Computed values

* hydroxylated monoclinic HfO2(-111), with 2.3 terminal OH and 2.3 bridging OH per nm², surface Hf atom (bonded to 6 O, and to N of the adsorbate; 1.8 Å below the adsorbate-free surface's top heavy atom) beside intact adsorbed SiH3(NMe2), coverage 0.76 per nm²: PBEsol ΔSCF on r2SCAN+rVV10 geometries (remark: its lab check passed, but had no case like this; less sure for a transition metal in a compound) Hf 4f7/2 core-level shift with respect to the substrate line 0.10 eV